Computed values

Ir3Te8 [R-3] by r2SCAN meta-GGA -> mass per unit volume 9.66 g cm⁻³, energy relative to the most stable decomposition products 26 meV atom⁻¹, E_coh per atom 3.88 eV atom⁻¹, N(EF) 0.30 per eV per atom
Sr-Zn compound SrZn [Cmcm] by r2SCAN meta-GGA -> mass per unit volume 4.06 g cm⁻³, energy relative to the most stable decomposition products -7 meV atom⁻¹, E_coh per atom 1.83 eV atom⁻¹, N(EF) 0.81 per eV per atom
TlV3O9 (thallium vanadium oxide) [C2/c] by r2SCAN meta-GGA -> mass per unit volume 3.69 g cm⁻³, energy relative to the most stable decomposition products 10 meV atom⁻¹, E_coh per atom 5.36 eV atom⁻¹
BaH2O [Pnma] by r2SCAN meta-GGA -> mass per unit volume 4.60 g cm⁻³, energy relative to the most stable decomposition products -15 meV atom⁻¹, E_coh per atom 3.85 eV atom⁻¹
Li2Ni12P7 (lithium nickel phosphide) [P-6] by r2SCAN+rVV10 -> mass per unit volume 6.45 g cm⁻³, energy relative to the most stable decomposition products -19 meV atom⁻¹, E_coh per atom 4.75 eV atom⁻¹, N(EF) 0.52 per eV per atom
Hf4Fe2In5 [Pbam] by r2SCAN meta-GGA -> mass per unit volume 10.65 g cm⁻³, energy relative to the most stable decomposition products 80 meV atom⁻¹, E_coh per atom 4.43 eV atom⁻¹, N(EF) 0.48 per eV per atom
CaRu2P2 (calcium ruthenium phosphide) [I4/mmm] by r2SCAN+rVV10 -> mass per unit volume 6.35 g cm⁻³, energy relative to the most stable decomposition products -155 meV atom⁻¹, E_coh per atom 5.56 eV atom⁻¹, N(EF) 0.25 per eV per atom
tetragonal dibarium magnesium disilicate by r2SCAN meta-GGA -> mass per unit volume 4.24 g cm⁻³, energy relative to the most stable decomposition products -18 meV atom⁻¹, E_coh per atom 6.14 eV atom⁻¹ [experiment: Ba2MgSi2O7 (phase not stated): density = 4.26 g/cm³ (Eu-doped)]
Th6NiC4 (thorium nickel carbide) [Cmcm] by r2SCAN meta-GGA -> mass per unit volume 10.79 g cm⁻³, energy relative to the most stable decomposition products 13 meV atom⁻¹, E_coh per atom 6.82 eV atom⁻¹, N(EF) 0.75 per eV per atom
ZrK2Ge2O7 [C2/c] by r2SCAN meta-GGA -> mass per unit volume 4.08 g cm⁻³, energy relative to the most stable decomposition products -43 meV atom⁻¹, E_coh per atom 5.35 eV atom⁻¹
CaPdGe (calcium palladium germanide) [Pnma] by r2SCAN meta-GGA -> mass per unit volume 6.12 g cm⁻³, energy relative to the most stable decomposition products 27 meV atom⁻¹, E_coh per atom 4.16 eV atom⁻¹, N(EF) 0.48 per eV per atom
Sc-Ir compound Sc3Ir2 [P-3m1] by r2SCAN+rVV10 -> mass per unit volume 8.93 g cm⁻³, energy relative to the most stable decomposition products 49 meV atom⁻¹, E_coh per atom 6.46 eV atom⁻¹, N(EF) 0.68 per eV per atom
Lu3In5O12 (lutetium indium oxide) [Ia-3d] by r2SCAN meta-GGA -> mass per unit volume 8.01 g cm⁻³, energy relative to the most stable decomposition products 156 meV atom⁻¹, E_coh per atom 5.40 eV atom⁻¹
Hf5Ge3 [P63/mcm] by r2SCAN meta-GGA -> mass per unit volume 12.15 g cm⁻³, energy relative to the most stable decomposition products 8 meV atom⁻¹, E_coh per atom 6.17 eV atom⁻¹, N(EF) 0.37 per eV per atom
ZnInON [Pmc21] by r2SCAN meta-GGA -> mass per unit volume 6.38 g cm⁻³, energy relative to the most stable decomposition products 51 meV atom⁻¹, E_coh per atom 3.69 eV atom⁻¹
Ag2SiO3 [P212121] by GGA-PBEsol -> mass per unit volume 6.13 g cm⁻³, energy relative to the most stable decomposition products 54 meV atom⁻¹ [experiment: density = 6070 kg/m³ (orthorhombic)]
Ti4Zn2O [Fd-3m] by r2SCAN meta-GGA -> mass per unit volume 5.84 g cm⁻³, energy relative to the most stable decomposition products 37 meV atom⁻¹, E_coh per atom 4.47 eV atom⁻¹, N(EF) 0.52 per eV per atom
Ho-Pd-Ga compound HoPdGa [Pnma] by r2SCAN meta-GGA -> mass per unit volume 9.84 g cm⁻³, energy relative to the most stable decomposition products -39 meV atom⁻¹, N(EF) 0.53 per eV per atom
Y5BiTe4 (yttrium bismuth telluride) [Immm] by r2SCAN+rVV10 -> mass per unit volume 6.58 g cm⁻³, energy relative to the most stable decomposition products 23 meV atom⁻¹, E_coh per atom 4.90 eV atom⁻¹, N(EF) 0.52 per eV per atom
Cu8Ge [I4/mmm] by revTPSS -> mass per unit volume 9.24 g cm⁻³, N(EF) 0.30 per eV per atom
Hf2Ti2N3 (hafnium titanium nitride) [C2/m] by r2SCAN meta-GGA -> mass per unit volume 9.78 g cm⁻³, energy relative to the most stable decomposition products 0 meV atom⁻¹, E_coh per atom 6.95 eV atom⁻¹, N(EF) 0.42 per eV per atom
Mg2ZrCu [I4/mmm] by r2SCAN meta-GGA -> mass per unit volume 4.41 g cm⁻³, energy relative to the most stable decomposition products 15 meV atom⁻¹, E_coh per atom 3.33 eV atom⁻¹, N(EF) 0.47 per eV per atom
Gd3CdAlS7 (gadolinium cadmium aluminum sulfide) [P6_3] by r2SCAN meta-GGA -> mass per unit volume 5.32 g cm⁻³, energy relative to the most stable decomposition products 46 meV atom⁻¹, E_coh per atom 4.96 eV atom⁻¹
Pd8In2Po [P4/mmm] by r2SCAN meta-GGA -> mass per unit volume 11.19 g cm⁻³, energy relative to the most stable decomposition products 12 meV atom⁻¹, E_coh per atom 4.02 eV atom⁻¹, N(EF) 0.28 per eV per atom
Hf-Rh-Hg compound Hf4RhHg [P4/mmm] by r2SCAN meta-GGA -> mass per unit volume 14.03 g cm⁻³, energy relative to the most stable decomposition products -16 meV atom⁻¹, E_coh per atom 5.65 eV atom⁻¹, N(EF) 0.58 per eV per atom
dicalcium hexaborate [P2_1/c] by r2SCAN meta-GGA -> mass per unit volume 2.89 g cm⁻³, energy relative to the most stable decomposition products -6 meV atom⁻¹, E_coh per atom 6.68 eV atom⁻¹
Ta3Ti5Ra3NaO21 [Cmc2_1] by r2SCAN meta-GGA -> mass per unit volume 7.01 g cm⁻³, energy relative to the most stable decomposition products 19 meV atom⁻¹, E_coh per atom 6.65 eV atom⁻¹
Hf-Au-Al compound Hf2AuAl3 [R-3m] by vdW-DF-cx -> mass per unit volume 10.27 g cm⁻³, energy relative to the most stable decomposition products -22 meV atom⁻¹, N(EF) 0.81 per eV per atom
La-Ir-Pd compound La8Ir4Pd [C2/m] by r2SCAN meta-GGA -> mass per unit volume 8.07 g cm⁻³, energy relative to the most stable decomposition products 13 meV atom⁻¹, E_coh per atom 5.65 eV atom⁻¹
TlGa(SO4)2 [P321] by r2SCAN+U -> mass per unit volume 4.44 g cm⁻³
Sc-Zr-Cu compound Sc3ZrCu2 [P4/mmm] by r2SCAN meta-GGA -> mass per unit volume 5.08 g cm⁻³, energy relative to the most stable decomposition products 31 meV atom⁻¹, E_coh per atom 4.42 eV atom⁻¹, N(EF) 0.78 per eV per atom
α-LiFeO2-type lithium indate by r2SCAN meta-GGA -> mass per unit volume 5.86 g cm⁻³, energy relative to the most stable decomposition products -42 meV atom⁻¹, E_coh per atom 4.36 eV atom⁻¹